DFT results

r²SCAN run on glassy Ga₂O₃, Ga atom (bonded to 4 O; to 5 O without the defect; 3.56 Å from the defect) at interstitial H (charge -1; as a hydroxyl; nearest metals Ga at 2.4 Å, Ga at 2.4 Å, Ga at 2.9 Å, Ga at 3.3 Å and Ga at 3.4 Å) (remark: such values missed their lab check; a learned potential made the glass; metals trap two of the electrons; includes a lasting rearrangement of the glass) finished: ⁷¹Ga quadrupolar coupling constant C_Q = 7.1 MHz, quadrupole asymmetry parameter η = 0.51
RPBE ΔSCF on r2SCAN+rVV10 geometries run on adsorbate-free Ti (0001) facet, C atom (in C5H14NSi; bonded to 3 H and N) of reacted SiMe3(NMe2) (split into C5H14NSi (on Ti) and H (on Ti)), coverage 0.84 per nm² (remark: not checked against measurements; other products may be lower) finished: core-level C 1s binding-energy shift (relative to C bonded to 3 H and N in gaseous SiMe3(NMe2), after adding the adsorbate-free surface's work function) = -0.93 eV
LDA run on polar o-phase (Pca21) Hf₀.₅Zr₀.₅O₂ containing uncompensated O vacancies at a site concentration of 3.12%, (111) film at 0% biaxial strain, one quasi-random Hf16Zr16O62 cell, uniform polarization reversal with the polar and spacer layers swapping roles (remark: not checked against measurements) finished: transition-state energy for polarization switching, relative to the initial polar state = 61.4 meV per formula unit, energy of the switched state relative to the initial state, with the dopant sites unchanged = 13.8 meV per formula unit, half of the polarisation reversal 2P_s along the c-axis = 57.9 μC/cm²
rev-vdW-DF2 run on CHCO adsorbed on Al/Ru-terminated RuAl(110) finished: sum of net atomic Bader charges over the adsorbate = -1.53 e, ΔΦ (after minus before adsorption) at one adsorbate per 1.01 nm² = 0.07 eV, harmonic ν_max of the adsorbate = 3026 1/cm
rev-vdW-DF2//r2SCAN+rVV10 run on otherwise H-covered AlN(0001), reaction OH* + H* → O* + H2(g) (elimination from an adsorbed fragment; the group's H leaves with the other site's H, and its O atom bonds to that site) at two neighbouring top atoms (Al-OH and Al-H), H on three top atoms in four, 1.00 nm² cell (remark: not checked against measurements; the surface rearranged as it relaxed) finished: energy barrier measured from the start of the path = 0.70 eV, ΔE‡_rev (adsorbed products) = 0.39 eV
r²SCAN run on interstitial carbon close to the interface of nitridated SiO₂ on the polar faces of 4H-SiC, 0.4 Å into the 4H-SiC from interface 1, the Si face, (0001), of 4H-SiC against nitrided SiO2, bonded to 4 Si at charge +2, bonded to 4 Si at charge -2, Fermi level at the VBM of 4H-SiC, against graphite (remark: one site in one model; the defect moves or rebonds away from this site; a charge may be bound only by the small cell; its depth differs with its charge; not checked against measurements) finished: defect formation energy in charge state +2 = 4.48 eV
PBEsol on rescaled r2SCAN geometries run on Al [Fm3̄m, no. 225], Mn on one Al site paired with F displaced from the center of a second, vacant Al site, 108-site supercell, 3.41 Å apart, on lattice sites 3.99 Å apart, sharing 2 host neighbours, F beside 3 Al (remark: the same calculation in r2SCAN missed its lab check on indium's pairs in Cu and Ag; may include binding to the vacancy beside F; may not be converged with the k-mesh) finished: pair binding energy (positive when binding is favorable) = 0.085 eV
optB88-vdW//rev-vdW-DF2 run on CHCHC* → CHC* + CH* on the Mo/Si-terminated tetragonal MoSi₂(110) surface (remark: not checked against measurements) finished: ΔE_rxn (species adsorbed separately) = 0.31 eV